Computed values

Formula & Case & Functional & Remark & Silicon–nitrogen bond length [angstrom] & Shortest Si–C bond length [angstrom] & Si-C bond length (max) [angstrom] & Shortest Si(adsorbate)–Ta(surface) bond length [angstrom] & Largest Si(adsorbate)–Ta(surface) bond distance [angstrom] & Height along the surface normal, measured from the adsorbate-free slab's topmost heavy atom [angstrom] \\
\hline
bare Ta(110) surface & Si atom (in C4H12NSi; bonded to N and 2 C, and to 3 Ta of the surface) of reacted SiMe2(NMe2)2 (split into C4H12NSi (on Ta), C2H5N (on Ta) and H (on Ta)), coverage 0.81 per nm² & r²SCAN+rVV10 & other products may be lower & 1.86 & 1.89 & 1.91 & 2.72 & 2.80 & 2.2 \\